According to RPBE, Rh/Rh(111), single adatom at a B-type step with alternating Rh and Zn edge atoms (remark: the adatom is metastable, as it's lower once it enters or rearranges the surface; the added element's arrangement is assumed) has a ΔE(terrace → step foot) of -0.709 eV.